| Formula | Space group | System | Functional | Energy relative to the unstrained cell [meV/atom] | Mean in-plane stress, positive in tension [GPa] |
|---|---|---|---|---|---|
| monoclinic Ni4PdCo3 | C2/m | -2% biaxial strain parallel to (100) | EAM (force field) | 5.631 | -4.120 |
| monoclinic Cu2SiSe3 | Cc | +0.75% biaxial strain parallel to (010) | MACE-MPA-0+D3(BJ) (machine-learned potential) | 0.768 | 0.807 |